Simulation summary

revPBE+D3(BJ) predicts that a neutral missing As atom (site 1 of 3) in ordered GaAs₀.₆Sb₀.₄ [#8] (30-atom simulation cell) has a calculated E_LUMO − E_HOMO of 0.000 eV.

PBEsol predicts that substitutional Bi on the S site in 2H-MoS₂ (+3.6% (0001) epitaxial strain, dopant fraction 1/16) (remark: doubtful: the moment doesn't fit the electron count, so bands are partly filled on this k-mesh) has a calculated E_LUMO − E_HOMO of 0.000 eV.

PBE predicts that NiBi2TiS6 [R3] (remark: not the ground state) has a calculated E_LUMO − E_HOMO of 0.062 eV.

r²SCAN predicts that substitutional Ru on the Ta site in TaNbO₅ [#6] (biaxially strained by +2.4% in the ordered crystal's own (001) plane, 1 out of 4) has a calculated E_LUMO − E_HOMO of 0.876 eV.

PBE predicts that N substituting for O (site 1 of 4) in CdZn3O4 [P3m1] (25% N) has a calculated E_LUMO − E_HOMO of 0.000 eV.

LDA gives substitutional Sb on the Te site (site 1 of 4) in ordered CdS₀.₂Te₀.₈ [#160] (25% Sb-doped) a calculated E_LUMO − E_HOMO of 0.000 eV.

r²SCAN gives substitutional Ge on the Ga site (site 3 of 3) in Ga₃Al₃As₅Sb [#156] (16.7% Ge-doped) a calculated E_LUMO − E_HOMO of 0.000 eV.

PBEsol predicts that CuPt-ordered In₀.₅Ga₀.₅Sb (-1.5% in-plane biaxial strain, (0001)-oriented (pseudocubic {111})) has a calculated E_LUMO − E_HOMO of 0.000 eV.

HSEsol gives a neutral missing Si atom (next to 1 Ge and 3 Si) in GeSi₂ [#164] (24-atom simulation cell) (remark: doubtful: the step to a band edge, which was taken from another method's bands, may not hold here) a calculated E_LUMO − E_HOMO of 0.000 eV.

r2SCAN+rVV10 predicts that NaCl-type SnTe has a calculated E_LUMO − E_HOMO of 0.104 eV.

LDA predicts that a neutral missing Sb atom (site 2 of 2) in Sb₆Se₂Te₇ [#12] (30-atom simulation cell) has a calculated E_LUMO − E_HOMO of 0.000 eV.

PBE gives a neutral missing In atom (site 2 of 3) in In₅AlSb₆ [#25] (24-atom simulation cell) a calculated E_LUMO − E_HOMO of 0.000 eV.

LDA gives substitutional Si on the Ga site (site 3 of 4) in ordered GaSe₀.₇₅S₀.₂₅ [#156] (25% Si-doped) a calculated E_LUMO − E_HOMO of 0.000 eV.

PBE gives Si2GeSn [P-4m2] (under +0.75% of biaxial strain in the (001) plane) a calculated E_LUMO − E_HOMO of 0.090 eV.

r²SCAN gives In substituting for Pb (site 1 of 2) in Pb4SnSe5 [I4/mmm] (25% In) a calculated E_LUMO − E_HOMO of 0.000 eV.

LDA (VWN) predicts that SnTi2S6 [P-3m1] has a calculated E_LUMO − E_HOMO of 0.000 eV.

WC predicts that In₄Al₂P₃Sb₃ [#156] has a calculated E_LUMO − E_HOMO of 0.000 eV.

LDA gives substitutional Sb on the Si site (next to 4 Si) in ordered Si₀.₅Ge₀.₅ [#164] (sublattice concentration 1/16) a calculated E_LUMO − E_HOMO of 0.000 eV.

HSE06@PBE predicts that a neutral Ga antisite on the In site in InGaS₃ [#155] (30-atom simulation cell) (remark: doubtful) has a calculated E_LUMO − E_HOMO of 0.916 eV.

PBEsol gives chalcopyrite AgInSe₂ a calculated E_LUMO − E_HOMO of 0.026 eV.

PBE gives neutral interstitial H in GaSb [#156] (36-atom simulation cell) a calculated E_LUMO − E_HOMO of 0.000 eV.

PW91 gives substitutional Sb on the Se site in SnGe₂SeTe₂ [#156] (sublattice concentration 1/4) a calculated E_LUMO − E_HOMO of 0.000 eV.

PBE+D3 gives 4H-SnSe2 [P63mc] (under -3% of biaxial strain in the (0001) plane) a calculated E_LUMO − E_HOMO of 0.192 eV.

r2SCAN+D3(BJ) predicts that a neutral S vacancy (site 3 of 3) in Mo2S3Te [P3m1] (24-atom cell) has a calculated E_LUMO − E_HOMO of 0.000 eV.

r²SCAN gives a neutral P antisite on the Ga site (next to 1 As and 3 P) in In₄Ga₂P₃As₃ [#8] (36-atom simulation cell) a calculated E_LUMO − E_HOMO of 0.109 eV.

PBE gives substitutional Sn on the In site (site 2 of 2) in Sc₂In₂AlGaN₆ [#25] (sublattice concentration 1/4) a calculated E_LUMO − E_HOMO of 0.000 eV.

LDA gives Bi substituting for Pb in Pb2SSe [R-3m] (1 in 14) a calculated E_LUMO − E_HOMO of 0.000 eV.

optB86b-vdW gives I substituting for Te (site 1 of 4) in hexagonal GeSb4Te7 [P-3m1] (1 in 28) a calculated E_LUMO − E_HOMO of 0.000 eV.

HSE06 predicts that Ga substituting for Be in NaBeSb [P63/mmc] (under -1.6% of biaxial strain in the (0001) plane, 1 in 8) has a calculated E_LUMO − E_HOMO of 0.000 eV.

PBE predicts that substitutional Bi on the Sn site in HfSnSi₂O₈ [#119] (sublattice concentration 1/4) has a calculated E_LUMO − E_HOMO of 0.000 eV.

revPBE+D3(BJ) gives substitutional Al on the Ga site in ordered In₀.₇₅Ga₀.₂₅N [#156] (sublattice concentration 1/4) a calculated E_LUMO − E_HOMO of 0.095 eV.

PBE+D3(BJ) predicts that substitutional I on the Te site (site 4 of 4) in Sb₆S₂Se₃Te₄ [#1] (sublattice concentration 1/8) has a calculated E_LUMO − E_HOMO of 0.000 eV.